Calculated properties

compound & space group & theory & remark & result \\
\hline
Pt3Zr2S2Se8 & P-3m1, trigonal & GFN1-xTB (tight binding) & doubtful: it relaxed to a cell whose proportions differ from the given one's by over 8% & electronic density of states near the Fermi level (within about 0.4 eV) 0.554 states/eV per atom \\
ordered Hf0.5Zr1.5VN3 & P-3m1, trigonal & r²SCAN & doubtful: it includes the strain energy of another functional's geometry & E_form -1.4 eV atom⁻¹ \\